alpha-cristobalite SiO2 (101) surface carrying 4.9 × 10¹⁴ single silanols/cm², band of the Hf-Cl stretch of Cl bonded to Hf (2 modes per cell) at the reacting site after the step O-HfCl3* + MeNH2 → O-HfCl2(NHMe)* + HCl (earlier: HfCl4 binds at O-H and loses Cl as HCl), lateral cell size 1.6 nm² by PBEsol (remark: another conformer than in r2SCAN+rVV10; the product may have lower forms) -> mean bond length ⟨r⟩ of the stretching bonds 2.359 Å
bare m-HfO2(001) surface, C atom (bonded to 3 H and C; 1.9 Å above the adsorbate-free surface's top heavy atom) of intact adsorbed AlEt3, θ = 0.95 nm⁻² by HSE06 ΔSCF on r2SCAN+rVV10 geometries (remark: not checked against measurements; the surface is metastable, as it has a lower form; at best metastable, as a reacted form is lower) -> ΔBE(C 1s) vs. C bonded to 3 H and C in AlEt3(g) 0.00 eV
α-Al2O3 (#167), carbon at the aluminum position (C_Al), defects of charge -1 at 1×10²⁰ cm⁻³, 300 K, single-mode relaxation time approximation, no scattering by free electrons or holes by HSE06 (partly with r2SCAN force constants) + T-matrix and Boltzmann transport (remark: the same calculation in r2SCAN missed its lab check on dopants that give free carriers; the defect's scattering is probably a little low) -> frequency below which phonons contribute 50% of κL 3.9 THz, MFP below which phonons contribute 50% of the lattice thermal conductivity 59 nm
CH3 adsorbed on Al/Ir-terminated IrAl(110) precovered with 3.9 Al per nm², 1.02 nm² cell by rev-vdW-DF2 -> shortest C–Al bond length between adsorbate and surface 1.96 Å, intra-adsorbate C–H bond length 1.10 Å
amorphous phase of Zr2Al2O7, reaction Zr-O + HCl → Zr-Cl + H-O of one molecule with one Zr-O bond, reaction at one typical 2.17 Å bond, where the attacked Zr has 8 O ligands and the departing O binds 1 Al and 2 Zr at 97° and 112° to that bond by PBE0-D3(BJ) on r2SCAN+rVV10 geometries (remark: a learned potential made the glass) -> calculated electronic gap of the cell at k = 0 before the gas molecule enters 6.10 eV
metal-ferroelectric-metal stack of (111)-oriented Pca2_1 Hf0.5Zr0.5O2 and Pt(111) electrodes at zero bias, 6 cation planes thick, ordered alloy, fcc Pt strained to fit the film, abrupt single-domain model, polarization counted from cubic fluorite, with Al in place of all the outermost cations and 1/2 O removed for each outermost cation at its top interface, polarized away from the top interface by r2SCAN+rVV10 (remark: the same calculation in HSE06 missed its lab check; an electrode reconstructed) -> electron barrier height for polarization directed away from the interface 2.41 eV, n-type SBH (polarization into the interface) 2.32 eV, hole injection barrier at the electrode from which the polarization points away 2.13 eV, EF − EV at the interface that the polarisation points towards 2.21 eV
substitutional Cl at the O site in amorphous In2O3 by DD-PBE0 (remark: a learned potential made the glass; not checked against measurements; a lower hop is often missed; one hop doesn't show how mobile it is) -> site-to-site standard deviation of the lowest single-hop migration barrier of Cl in charge state +1 0.34 eV
tetragonal SrTiO3(001) with a SrO top layer, initially bare, after 9.9 HCl per nm² are adsorbed, lateral cell area of 1.21 nm² by r2SCAN+rVV10 (remark: a rebuilt layer, which a real surface needn't reach) -> ΔE_vac vs. the unmodified surface (referenced to the potential deep in the slab) 4.39 eV